Calculations on the etch step (*O)3Si(OH) + H2O(g) → (*O)2Si(OH)2 + *OH (H2O breaking the Si-O back bond) on a-SiO2 with 4.1 OH/nm² (at a site where one Si atom starts bonded to O at 1.59, O at 1.61, O at 1.64, O at 1.65 Å, 1.45 nm² cell) with transition-state theory on ωB97M-V//r²SCAN+rVV10 (remark: r2SCAN+rVV10 missed its lab check on barriers; a higher saddle may lie on the way; one patch of a glass that a learned potential made; one site of one small amorphous model; the surface is metastable, as it has a lower form) yield a log10 of the rate of crossing the barrier in s⁻¹ (from the gas at 1 Torr, per free site, 25 °C) of -14.5, a log10 of the rate of crossing the barrier in s⁻¹ (from the gas at 1 Torr, per free site, 250 °C) of -7.6, a log10 of the rate of crossing the barrier in s⁻¹ (from the gas at 1 Torr, per free site, 600 °C) of -3.9, a log10 of the rate constant of crossing the barrier in s⁻¹ (from the adsorbed state, 25 °C) of -13.7, a log10 of the rate constant of crossing the barrier in s⁻¹ (from the adsorbed state, 250 °C) of -2.4 and a log10 of the rate constant of crossing the barrier in s⁻¹ (from the adsorbed state, 600 °C) of 3.5.